## Si(NH3)2F4 in P21/c
hybrid DFT (HSE06) results
calculated electronic band gap: 8.87 eV